Calculated properties

compound, space group, functional, DOS at EF [per eV per atom]
AlV2B6, P6/mmm, r²SCAN, 0.24